Calculated properties

| Formula | Space group | System | Method | Remark | Result |
|---|---|---|---|---|---|
| melilite-type MgBa<sub>2</sub>Ge<sub>2</sub>O<sub>7</sub> | - | S atom occupying an O lattice site (S<sub>O</sub>) (next to 1 Ge), 1-in-14 replacement | DFT-HSE06 | - | a 8.449 Å; lattice parameter c 5.720 Å; average nearest-neighbor distance at the doped site 2.124 Å; ΔV<sub>atom</sub>/V<sub>atom</sub> 4.135 % |
| HgZnS2 | I-42d | - | DFT-PBEsol | - | a 5.641 Å; lattice parameter c 11.11 Å; mass density 6.205 g/cm3; avg. NN distance r<sub>NN</sub> 2.380 Å; mean Hg–neighbor distance (4 nearest neighbors) 2.544 Å |
| Al<sub>2</sub>CuAg | P3m1 | - | DFT-r2SCAN | - | a 2.852 Å; lattice parameter c 8.573 Å |
| Ni<sub>2</sub>HfSi<sub>2</sub> | I4/mmm | Cd atom occupying a Hf lattice site (Cd<sub>Hf</sub>), 1-in-5 replacement | DFT-r2SCAN | - | a 3.771 Å; lattice parameter c 9.516 Å; ⟨d<sub>NN</sub>⟩ (dopant site, 16-fold coordination) 2.977 Å; ΔV<sub>atom</sub>/V<sub>atom</sub> 1.431 % |
| zinc (Zn) | R-3m | - | DFT-r2SCAN | doubtful: the k-mesh, or the interpolation on it, may be too coarse | a 2.680 Å; lattice parameter c 20.55 Å |
| ordered Sc<sub>0.5</sub>Ga<sub>0.5</sub>N | Cm | Sn atom occupying a Ga lattice site (Sn<sub>Ga</sub>) (site 2 of 2), 1-in-8 replacement | DFT-r2SCAN | - | a 11.91 Å; lattice constant b 3.390 Å; lattice parameter c 5.907 Å; ⟨d<sub>NN</sub>⟩ (dopant site, 4-fold coordination) 2.155 Å; ΔV<sub>atom</sub>/V<sub>atom</sub> 4.672 % |
| IrNb | P4/mmm | Ba atom occupying a Nb lattice site (Ba<sub>Nb</sub>), 1-in-16 replacement | DFT-PBEsol | - | a 2.864 Å; lattice parameter c 3.882 Å; ⟨d<sub>NN</sub>⟩ (dopant site, 12-fold coordination) 2.954 Å; ΔV<sub>atom</sub>/V<sub>atom</sub> 2.319 % |
| B-vanadium(V) oxide | - | Hf atom occupying a vanadium lattice site (Hf<sub>V</sub>), 1-in-8 replacement | DFT-r2SCAN | - | a 12.16 Å; lattice constant b 4.675 Å; lattice parameter c 5.415 Å; ⟨d<sub>NN</sub>⟩ (dopant site, 3-fold coordination) 2.009 Å; ΔV<sub>atom</sub>/V<sub>atom</sub> 4.901 % |
| thallium(I) trithiocarbonate (Tl<sub>2</sub>CS<sub>3</sub>) | C2/c | - | DFT-r2SCAN | - | a 11.02 Å; lattice constant b 6.796 Å; lattice parameter c 9.314 Å; mass density 5.596 g/cm3; avg. NN distance r<sub>NN</sub> 2.173 Å; β angle of the conventional unit cell 118.4 deg |
| Sc<sub>3</sub>As<sub>2</sub> | Pnma | Sn atom occupying an As lattice site (Sn<sub>As</sub>) (7-fold site), 1-in-16 replacement | DFT-r2SCAN | - | a 7.160 Å; lattice constant b 3.897 Å; lattice parameter c 14.86 Å; ⟨d<sub>NN</sub>⟩ (dopant site, 7-fold coordination) 2.863 Å; ΔV<sub>atom</sub>/V<sub>atom</sub> 1.356 % |
| Ga<sub>2</sub>YLa | P4/mmm | Hg atom occupying a Ga lattice site (Hg<sub>Ga</sub>), 1-in-16 replacement | DFT-r2SCAN | - | a 3.683 Å; lattice parameter c 7.336 Å; ⟨d<sub>NN</sub>⟩ (dopant site, 13-fold coordination) 3.363 Å; ΔV<sub>atom</sub>/V<sub>atom</sub> 0.903 % |
| Al<sub>4</sub>NbZr | F-43m | Ti atom occupying a Zr lattice site (Ti<sub>Zr</sub>), 1-in-4 replacement | DFT-r2SCAN | - | a 7.332 Å; ⟨d<sub>NN</sub>⟩ (dopant site, 16-fold coordination) 3.053 Å; ΔV<sub>atom</sub>/V<sub>atom</sub> -1.271 % |
| HgS | Pmn21 | Cd substituting for Hg (4-fold site), 1 in 12 | rev-vdW-DF2 | doubtful: a label or description may not fit the structure that was computed | a 11.51 Å; lattice constant b 4.000 Å; lattice parameter c 6.331 Å |
| ordered Mg<sub>0.75</sub>Cd<sub>0.125</sub>Zn<sub>0.125</sub>O | C2/m | N atom occupying an O lattice site (N<sub>O</sub>) (site 3 of 4), doped with 12.5% nitrogen | DFT-r2SCAN | - | a 20.11 Å; lattice constant b 3.021 Å; lattice parameter c 5.266 Å; ⟨d<sub>NN</sub>⟩ (dopant site, 6-fold coordination) 2.183 Å; ΔV<sub>atom</sub>/V<sub>atom</sub> 1.009 % |
| D022 Pd<sub>3</sub>Ta | - | Pb atom occupying a Ta lattice site (Pb<sub>Ta</sub>), 1-in-9 replacement | DFT-r2SCAN | - | a 3.916 Å; lattice parameter c 8.017 Å; ⟨d<sub>NN</sub>⟩ (dopant site, 12-fold coordination) 2.860 Å; ΔV<sub>atom</sub>/V<sub>atom</sub> 1.202 % |
| BiCaBaBr | R-3m | - | DFT-HSE06 | - | a 5.305 Å; lattice parameter c 39.30 Å; mass density 4.851 g/cm3; avg. NN distance r<sub>NN</sub> 3.241 Å; minimum atomic pair distance r<sub>min</sub> 3.207 Å |